Computed values

compound  system  method  remark  result
pristine ruthenium (0001) substrate  surface Ru atom (bonded to H and 9 Ru; level with the adsorbate-free surface's top heavy atom; one of 4 alike) beside reacted SiH4 (split into SiH (on Ru) and 3 × H (on Ru)), coverage 0.99 per nm²  r2SCAN ΔSCF on r2SCAN+rVV10 geometries  its lab check passed, but had no case like this; other products may be lower  ruthenium 3d5/2 electron binding energy below the Fermi level after calibration against a single experimental peak 279.69 eV; XPS chemical shift of Ru 3d5/2 from the substrate component -0.30 eV; initial-state contribution to the Ru 3d5/2 core-level shift relative to the substrate peak -0.23 eV; Ru 3d5/2 core-level shift from the substrate line (final-state part only) -0.07 eV
clean RuAl(110)  surface Ru atom (bonded to H, 6 Al and 4 Ru, and to Si of the adsorbate; 0.1 Å above the adsorbate-free surface's top heavy atom; one of 2 alike) beside reacted SiH3(NEt2) (split into C4H11NSi (on Al and Ru) and 2 × H (on Ru)), coverage 1.00 per nm²  r2SCAN ΔSCF on r2SCAN+rVV10 geometries  its lab check passed, but had no case like this; its calibration, in a metal, may not carry over; other products may be lower  ruthenium 3d5/2 electron binding energy below the Fermi level after calibration against a single experimental peak 278.95 eV